First-principles data

CuPt-ordered InGaP2 (space group R3m, no. 160) | DFT (r2SCAN) | hydrogenic donor ionization energy ED 10.4 meV | hydrogenic donor radius 55.7 Å | ε_static (point-charge screening) 12.3
ZrBe8Sn7As16 (space group I-4), (102) surface | DFT (r2SCAN) (remark: may be polar) | specific surface energy 0.87 J m⁻²